Compound, Case, Theory, Remark, Result
a free-standing (110) film of 5 cation layers cut from polar orthorhombic (Pmn21) HfO2, "indexed on a 3.4 × 5.1 × 3.8 Å cell, with 1 HF taken up on each face per 47 Å² cell", r2SCAN+rVV10, not checked against measurements; sensitive to the arrangement of H, "absolute difference in E_vac between the top and bottom surfaces 0.00 eV; change in ionization potential relative to the bare film (from the bulk VBM, averaged over both surfaces) 0.50 eV"
M-phase (P21/c) ZrO₂ (100) film with 6 layers of metal ions and vacuum on both sides, 1 HCl adsorbed on each surface per 28 Å² cell, r2SCAN on r2SCAN+rVV10 geometries, not checked against measurements; sensitive to the arrangement of H, absolute difference in E_vac between the top and bottom surfaces 0.00 eV